DFT results

MEAM (force field) gives tetragonal Mn₃Co₅Ni₂ [P4mm, #99] (remark: not the ground state) a K0 of 179 GPa.
GGA-PBEsol gives PdAuSnBi [P3m1] a K0 of 98 GPa.